First-principles data

One He atom in normal-density amorphous SiO2 generated by bond switching (at the bottleneck of one simulation cell, within a ring of 11 Si and 11 O, centered 2.53 Å from the nearest atom of the unperturbed glass, shortest contact He···O 2.57 Å) was studied in r2SCAN on r2SCAN+rVV10 geometries (remark: the same calculation in r2SCAN+rVV10 missed its lab check on average over such films; the glass is a bond-switching model), where its barrier to permeation (highest point of the easiest path through the glass, relative to the free gas) equals 0.07 eV and its barrier to diffusion (highest point of the easiest path through the glass, relative to the lowest site) equals 0.08 eV. One H2O molecule in amorphous TiO2 (at one cell's bottleneck, centred 1.59 Å from the nearest atom of the undisturbed glass, closest contact H to O 1.38 Å) was studied in rev-vdW-DF2 on r2SCAN+rVV10 geometries (remark: not checked against measurements; a learned potential made the glass; bonds of the glass change; for the intact gas, which may also react with the glass; the gas reacts beyond the saddle; a lower path may be missing), where its barrier to permeation (highest point of the easiest path through the glass, relative to the free gas) equals 2.24 eV and its barrier to diffusion (highest point of the easiest path through the glass, relative to the lowest site) equals 3.05 eV. Within r2SCAN on r2SCAN+rVV10 geometries, one He atom in amorphous SiOCN with 11 at.% H (Si40O40N18C10H14 model) (at the diffusion bottleneck of one supercell, ring containing 11 Si, 2 C, 2 N and 7 O, centred 2.25 Å from the nearest atom of the undistorted network, closest approach He···H 2.28 Å) (remark: not checked against measurements; the glass is a bond-switching model) is found to have a barrier to permeation (highest point of the easiest path through the glass, relative to the free gas) of 0.06 eV and a barrier to diffusion (highest point of the easiest path through the glass, relative to the lowest site) of 0.06 eV. Within r2SCAN on r2SCAN+rVV10 geometries, one He atom in B- and P-doped silica glass with B:P:Si = 3:2:14 (simulated as Si28B6P4O75) (at one cell's bottleneck, in a ring of 5 Si, 1 B, 1 P and 7 O atoms, centred 2.23 Å from the nearest atom of the undisturbed glass, closest contact He to B 2.41 Å) (remark: not checked against measurements; the glass is a bond-switching model) is found to have a barrier to permeation (highest point of the easiest path through the glass, relative to the free gas) of 0.19 eV and a barrier to diffusion (highest point of the easiest path through the glass, relative to the lowest site) of 0.20 eV. Within r2SCAN+rVV10, one N2 molecule in porous organosilicate glass (SiCOH) with a CH3:Si ratio of 2:3 (Si27C18O45H54 model) (diffusion bottleneck in a single cell, its center 2.82 Å from the closest atom of the guest-free glass, closest contact d(N–H) = 2.87 Å) (remark: not checked against measurements; the glass is a bond-switching model; a lower path may be missing; the top is approximate, as no saddle converged) is found to have a barrier to permeation (highest point of the easiest path through the glass, relative to the free gas) of -0.12 eV, a barrier to diffusion (highest point of the easiest path through the glass, relative to the lowest site) of 0.08 eV and a zero-point correction to the barrier to permeation of 0.01 eV. Within r2SCAN on r2SCAN+rVV10 geometries, one H2O molecule in a-C:H with a hydrogen content of 36 at.% (simulation cell C96H54) (bottleneck of one simulation cell, 21-membered C ring, centred 1.31 Å from the closest atom of the pristine glass, closest contact H···C 1.73 Å) (remark: not checked against measurements; the glass is a bond-switching model; for the intact gas, which may also react with the glass) is found to have a barrier to permeation (highest point of the easiest path through the glass, relative to the free gas) of 1.05 eV and a barrier to diffusion (highest point of the easiest path through the glass, relative to the lowest site) of 1.40 eV. One HF molecule in vitreous Si4O5N2 (diffusion bottleneck in a single cell, its center 1.86 Å from the closest atom of the guest-free glass, closest contact d(H–O) = 1.43 Å) was studied in rev-vdW-DF2 on r2SCAN+rVV10 geometries (remark: not checked against measurements; a learned potential made the glass; for the intact gas, which may also react with the glass; the gas reacts beyond the saddle), where its barrier to permeation (highest point of the easiest path through the glass, relative to the free gas) equals 0.41 eV and its barrier to diffusion (highest point of the easiest path through the glass, relative to the lowest site) equals 0.92 eV. Within rev-vdW-DF2 on r2SCAN+rVV10 geometries, one CO2 molecule in P2O5-SiO2 glass with an atomic ratio Si:P of 8:1 (model composition Si32P4O74) (diffusion bottleneck in a single cell, its center 2.02 Å from the closest atom of the guest-free glass, closest contact d(C–O) = 2.46 Å) (remark: not checked against measurements; the glass is a bond-switching model; bonds of the glass change; what the saddle joins is unconfirmed; the barrier is only a lower bound for its path) is found to have a barrier to permeation (highest point of the easiest path through the glass, relative to the free gas) of 0.99 eV and a barrier to diffusion (highest point of the easiest path through the glass, relative to the lowest site) of 1.46 eV. One He atom in vitreous Si2N2O (in the ring of 5 Si, 3 N and 2 O forming one cell's limiting constriction, whose centre lies 1.58 Å from the nearest atom of the undistorted network, shortest contact 1.99 Å for He···O) was studied in r2SCAN on r2SCAN+rVV10 geometries (remark: not checked against measurements; a learned potential made the glass), where its barrier to permeation (highest point of the easiest path through the glass, relative to the free gas) equals 1.61 eV and its barrier to diffusion (highest point of the easiest path through the glass, relative to the lowest site) equals 1.55 eV. Within r2SCAN+rVV10, one H2 molecule in FSG dielectric (SiOF) with [F] = 7 at.% (Si36F8O68) (at the bottleneck of one simulation cell, within a ring of 12 Si and 12 O, centered 2.5 Å from the nearest atom of the unperturbed glass, shortest contact H···O 2.39 Å) (remark: not checked against measurements; the glass is a bond-switching model) is found to have a barrier to permeation (highest point of the easiest path through the glass, relative to the free gas) of 0.02 eV, a barrier to diffusion (highest point of the easiest path through the glass, relative to the lowest site) of 0.15 eV and a zero-point correction to the barrier to permeation of 0.07 eV. Within rev-vdW-DF2 on r2SCAN+rVV10 geometries, one Ne atom in vitreous HfSiO4 (in the ring of 2 Hf, 4 Si and 6 O forming one cell's limiting constriction, whose centre lies 1.85 Å from the nearest atom of the undistorted network, shortest contact 2.29 Å for Ne···O) (remark: not checked against measurements; a learned potential made the glass) is found to have a barrier to permeation (highest point of the easiest path through the glass, relative to the free gas) of 0.97 eV and a barrier to diffusion (highest point of the easiest path through the glass, relative to the lowest site) of 1.03 eV. One NH3 molecule in amorphous SiCN:H with a hydrogen content of 39 at.% (simulation cell Si36N22C28H54) (diffusion bottleneck in a single cell, its center 1.9 Å from the closest atom of the guest-free glass, closest contact d(N–H) = 2.02 Å) was studied in r2SCAN+rVV10 (remark: not checked against measurements; the glass is a bond-switching model), where its barrier to permeation (highest point of the easiest path through the glass, relative to the free gas) equals 0.21 eV, its barrier to diffusion (highest point of the easiest path through the glass, relative to the lowest site) equals 0.82 eV and its zero-point correction to the barrier to permeation equals 0.09 eV. One H2 molecule in hydrogenated amorphous silicon, with 10% H (modelled as H12Si108) (at one cell's bottleneck, centred 2.23 Å from the nearest atom of the undisturbed glass, closest contact H to Si 2.25 Å) was studied in rev-vdW-DF2 on r2SCAN+rVV10 geometries (remark: not checked against measurements; a learned potential made the glass; for the intact gas, which may also react with the glass; the gas only turns or shifts at the saddle; the barrier is only a lower bound for its path), where its barrier to permeation (highest point of the easiest path through the glass, relative to the free gas) equals 1.29 eV and its barrier to diffusion (highest point of the easiest path through the glass, relative to the lowest site) equals 1.14 eV. Within rev-vdW-DF2 on r2SCAN+rVV10 geometries, one H2 molecule in vitreous Nb2O5 (remark: not checked against measurements; a learned potential made the glass) is found to have a barrier to permeation (highest point of the easiest path through the glass, relative to the free gas, median over 5 cells) of 0.77 eV and a barrier to diffusion (highest point of the easiest path through the glass, relative to the lowest site, median over 5 cells) of 0.87 eV. Within rev-vdW-DF2 on r2SCAN+rVV10 geometries, one He atom in amorphous sp²-BN (remark: not checked against measurements; the glass is a bond-switching model) is found to have a barrier to permeation (highest point of the easiest path through the glass, relative to the free gas, median over 5 cells) of 0.92 eV and a barrier to diffusion (highest point of the easiest path through the glass, relative to the lowest site, median over 5 cells) of 0.99 eV. One Ne atom in amorphous hydrogenated silicon nitride (SiN:H) with 20 atomic percent hydrogen (simulation cell Si44N62H26) (diffusion bottleneck in one simulation cell, ring of 8 Si + 8 N, center 1.87 Å from the nearest unperturbed host atom, closest contact d(Ne–H) = 2.12 Å) was studied in rev-vdW-DF2 on r2SCAN+rVV10 geometries (remark: not checked against measurements; the glass is a bond-switching model; the barrier is only a lower bound for its path; the top is approximate, as no saddle converged), where its barrier to permeation (highest point of the easiest path through the glass, relative to the free gas) equals 1.28 eV and its barrier to diffusion (highest point of the easiest path through the glass, relative to the lowest site) equals 1.16 eV.